Computed values

Ga₄Sb₃Bi (space group Cc) was studied in r²SCAN+D4 (remark: doubtful: it includes the strain energy of another functional's geometry), where its energy relative to the Pm ordering equals 0.303 meV atom⁻¹.